| crystal | space group | functional | theoretical smallest direct gap [eV] |
|---|---|---|---|
| Lu2SeF4 | R-3m | DFT-r2SCAN | 4.04 |
| Sr₂HfS₄ | I4/mmm | DFT-HSE06 | 1.66 |
| Cu₂Al₃SbTe₄ | I-4m2 | DFT-HSE06 | 1.49 |
| TiRuS₂I₂ | Imm2 | DFT-HSE06 | 1.48 |